Cd1 Dy2 Pd2 (P4/mbm) / r2SCAN meta-GGA / Pd-site V$_{zz}$ 9.82 ×10²¹ V/m² / Pd-site field-gradient asymmetry parameter 0.48 / magnitude of C$_{Q}$(Pd) 157 MHz / Pd NQR frequency ν$_{NQR}$ (highest line) 45.2 MHz / Cd-site V$_{zz}$ 7.83 ×10²¹ V/m² / Cd-site field-gradient asymmetry parameter 0.00
Co1 Ni12 Sb3 (P4/mmm) / r2SCAN meta-GGA / modulus of the Co atomic spin moment with SO coupling 2.11 μ_B / total spin magnetization with SOC 4.16 μB per formula unit
Al1 Sc2 Si1 (Amm2) / r2SCAN meta-GGA / V/N 19.6 Å³ per atom
Ta1 V1 (P6$_{3}$/mmc) / r2SCAN meta-GGA / V-site V$_{zz}$ -2.55 ×10²¹ V/m² / V-site field-gradient asymmetry parameter 0.58 / magnitude of C$_{Q}$(V) 3.20 MHz / V NQR frequency ν$_{NQR}$ (highest line) 0.662 MHz
Al1 Mo1 Zr1 (Imma) / r2SCAN meta-GGA / worst-axis ρ$_{0λ}$ 11.9 ×10⁻¹⁶ Ω m²
Cu1 F6 Ge1 Hg1 (C2) / r2SCAN meta-GGA / Ge–F nearest-neighbor distance 1.78 Å / Cu–F nearest-neighbor distance 2.00 Å / first-neighbor distance r(Hg–Hg) 2.65 Å
C8H12FNO4S (P-1) / r2SCAN+rVV10 / electron effective mass m* 9.00 mₑ
Ga3 Hf2 Ni1 (Cm) / r2SCAN meta-GGA / unscreened Drude plasma energy 3.48 eV / minimum unscreened ħω_p over polarizations 3.04 eV / lowest bulk plasmon energy 16.25 eV / total solar absorptance of an opaque surface 47 % / visible light transmission (VLT) through a 10 nm film 26 % / spectral width of the hyperbolic regime 0.00 eV
Sr2RuCuN (P4/mmm) / r2SCAN meta-GGA / bulk elastic modulus 71 GPa
alpha-copper(II) diphosphate / r2SCAN meta-GGA / splitting between the top valence band and the next same-spin band 0.00 eV
Mn4 Sb1 Se8 (R-3m) / HSE06 hybrid DFT / calculated band gap in one spin channel 1.70 eV
In2 La6 Y1 (C2/m) / r2SCAN meta-GGA / first-neighbor distance r(La–La) 3.10 Å / Y–In nearest-neighbor distance 3.37 Å